Q: What does r2SCAN+rVV10 give for monoclinic ScNbO4 (110) on top of cubic HfO2 (110)?
A: The work per unit area to separate the interface into two free surfaces is 3.07 J m-2, the closest atomic contact across the interface is 2.01 angstrom and the interface dipole is 0.887 eV.

Q: What does r2SCAN+rVV10 give for cubic GaP (110) on top of orthorhombic Sc2Se3 (001)?
A: The work per unit area to separate the interface into two free surfaces is 1.17 J m-2, the closest atomic contact across the interface is 2.48 angstrom and the interface dipole is 0.477 eV.

Task: estimate the r2SCAN+rVV10 result for F-43m GaAs(111)B on Pnma SnSe(100).
Answer: work per unit area to separate the interface into two free surfaces 0.554 J m-2, closest atomic contact across the interface 2.34 angstrom and interface dipole 0.605 eV

Q: What does r2SCAN+rVV10 give for cubic MgS (100) on top of cubic InP (100)?
A: The work per unit area to separate the interface into two free surfaces is 0.447 J m-2, the closest atomic contact across the interface is 2.68 angstrom and the interface dipole is -0.701 eV.

Task: estimate the r2SCAN+rVV10 result for tetragonal Sr3Ti2O7 (001) on top of hexagonal MoSe2 (0001).
Answer: work per unit area to separate the interface into two free surfaces 0.429 J m-2, closest atomic contact across the interface 3.25 angstrom and interface dipole -0.532 eV

Q: What does r2SCAN+rVV10 give for bilayer ZnPSe3 (remark: this method failed a lab check: work of separation)?
A: The energy per unit area required to separate the layers is 0.255 J m-2.

Q: What does r2SCAN+rVV10 give for InSe (0001) [P6_3/mmc] on top of α-CaF2 (111)?
A: The work per unit area to separate the interface into two free surfaces is 0.300 J m-2, the closest atomic contact across the interface is 3.39 angstrom and the interface dipole is -0.0447 eV.

Q: What does r2SCAN+rVV10 give for TaN (11-20) [P-6m2] on top of tetragonal TaO2 (100)?
A: The work per unit area to separate the interface into two free surfaces is 4.98 J m-2, the closest atomic contact across the interface is 2.11 angstrom and the work function difference (TaN minus TaO2) is 0.293 eV.

Task: estimate the r2SCAN+rVV10 result for monoclinic Al2Ge2O7 (11-1) on top of tetragonal Zr3GeO8 (103).
Answer: work per unit area to separate the interface into two free surfaces 1.77 J m-2, closest atomic contact across the interface 1.78 angstrom and interface dipole 0.288 eV

Task: estimate the r2SCAN+rVV10 result for cubic GaSb (110) on top of cubic Mg2Ge (110).
Answer: work per unit area to separate the interface into two free surfaces 1.40 J m-2, closest atomic contact across the interface 2.54 angstrom and interface dipole 0.581 eV

Task: estimate the r2SCAN+rVV10 result for cubic PbF2 (111) on top of trigonal Pd3P2S8 (0001).
Answer: work per unit area to separate the interface into two free surfaces 0.111 J m-2, closest atomic contact across the interface 3.20 angstrom and interface dipole 0.176 eV

Task: estimate the r2SCAN+rVV10 result for B1 KF (100) on top of chalcopyrite AgAlTe2 (110).
Answer: work per unit area to separate the interface into two free surfaces 0.378 J m-2, closest atomic contact across the interface 1.73 angstrom and interface dipole -1.47 eV

Task: estimate the r2SCAN+rVV10 result for cubic MgS (100) on top of orthorhombic BiVO4 (010).
Answer: work per unit area to separate the interface into two free surfaces 1.02 J m-2, closest atomic contact across the interface 2.10 angstrom and interface dipole -0.0781 eV

Q: What does r2SCAN+rVV10 give for Pm-3m KMgF3(110) on Ia-3 Gd2O3(110)?
A: The work per unit area to separate the interface into two free surfaces is 1.01 J m-2, the closest atomic contact across the interface is 2.27 angstrom and the interface dipole is 0.0118 eV.

Task: estimate the r2SCAN+rVV10 result for cubic ScS (100) on top of hexagonal Tm (10-10).
Answer: work per unit area to separate the interface into two free surfaces 1.70 J m-2, closest atomic contact across the interface 2.66 angstrom and work function difference (ScS minus Tm) -0.725 eV

Task: estimate the r2SCAN+rVV10 result for cubic NaF (100) on top of cubic BaO (100).
Answer: work per unit area to separate the interface into two free surfaces 0.341 J m-2, closest atomic contact across the interface 2.41 angstrom and interface dipole -0.0832 eV

Q: What does r2SCAN+rVV10 give for cubic KMgF3 (110) on top of tetragonal ZnCN2 (110)?
A: The work per unit area to separate the interface into two free surfaces is 0.621 J m-2, the closest atomic contact across the interface is 2.03 angstrom and the interface dipole is -0.955 eV.

Q: What does r2SCAN+rVV10 give for cubic RbI (110) on top of TiO2 (101) [I4_1/amd]?
A: The work per unit area to separate the interface into two free surfaces is 0.405 J m-2, the closest atomic contact across the interface is 2.85 angstrom and the interface dipole is -0.521 eV.

Task: estimate the r2SCAN+rVV10 result for α-GaF3 (10-11) on top of rhombohedral Ga2O3 (10-11), fit 3.
Answer: work per unit area to separate the interface into two free surfaces 1.51 J m-2, closest atomic contact across the interface 1.88 angstrom and interface dipole 1.06 eV

Task: estimate the r2SCAN+rVV10 result for cubic NaCl (100) on top of cubic CsAu (100).
Answer: work per unit area to separate the interface into two free surfaces 0.221 J m-2, closest atomic contact across the interface 3.07 angstrom and interface dipole -1.06 eV

Task: estimate the r2SCAN+rVV10 result for Fm-3m MgO(100) on P4/nmm LaSF(001).
Answer: work per unit area to separate the interface into two free surfaces 0.373 J m-2, closest atomic contact across the interface 2.93 angstrom and interface dipole -0.0758 eV

Q: What does r2SCAN+rVV10 give for F-43m GaN(111)A on P63mc AlN(0001)B?
A: The work per unit area to separate the interface into two free surfaces is 6.64 J m-2, the closest atomic contact across the interface is 1.89 angstrom and the interface dipole is 0.825 eV.

Q: What does r2SCAN+rVV10 give for orthorhombic GdScO3 (100) on top of orthorhombic perovskite YScO3 (001), fit 4?
A: The work per unit area to separate the interface into two free surfaces is 2.89 J m-2, the closest atomic contact across the interface is 2.05 angstrom and the interface dipole is -0.0744 eV.

Task: estimate the r2SCAN+rVV10 result for B1 LiF (100) on top of rhombohedral MgCN2 (11-20).
Answer: work per unit area to separate the interface into two free surfaces 0.547 J m-2, closest atomic contact across the interface 2.04 angstrom and interface dipole -0.841 eV

Q: What does r2SCAN+rVV10 give for α-Ti3AlC2 (0001) on top of cubic CdF2 (110) (remark: this method failed a lab check: work of separation)?
A: The work per unit area to separate the interface into two free surfaces is 3.71 J m-2.

Q: What does r2SCAN+rVV10 give for hexagonal WSe2 (0001) on top of tetragonal CdSnP2 (101)?
A: The work per unit area to separate the interface into two free surfaces is 0.372 J m-2, the closest atomic contact across the interface is 2.95 angstrom and the interface dipole is -0.279 eV.

Task: estimate the r2SCAN+rVV10 result for TiO2 (112) [I4_1/amd] on top of t-HfO2 (100).
Answer: work per unit area to separate the interface into two free surfaces 1.29 J m-2, closest atomic contact across the interface 1.73 angstrom and interface dipole 0.939 eV

Task: estimate the r2SCAN+rVV10 result for Fd-3m ZnGa2O4(110) on F-43m InP(110).
Answer: work per unit area to separate the interface into two free surfaces 1.22 J m-2, closest atomic contact across the interface 2.20 angstrom and interface dipole 0.559 eV

Q: What does r2SCAN+rVV10 give for cubic Ca (110) on top of tetragonal InGaSb2 (100) [zincblende (110)] (remark: this method failed a lab check: work of separation)?
A: The work per unit area to separate the interface into two free surfaces is 1.87 J m-2.

Q: What does r2SCAN+rVV10 give for hexagonal YGa2 (10-11) on top of orthorhombic perovskite YScO3 (001) (remark: this method failed a lab check: work of separation)?
A: The work per unit area to separate the interface into two free surfaces is 1.43 J m-2.

Task: estimate the r2SCAN+rVV10 result for cubic ZnS (110) on top of cubic SrTiO3 (110).
Answer: work per unit area to separate the interface into two free surfaces 1.10 J m-2, closest atomic contact across the interface 2.01 angstrom and interface dipole 1.58 eV

Q: What does r2SCAN+rVV10 give for cubic SrF2 (110) on top of cubic SrZrO3 (110)?
A: The work per unit area to separate the interface into two free surfaces is 0.934 J m-2, the closest atomic contact across the interface is 2.39 angstrom and the interface dipole is -0.916 eV.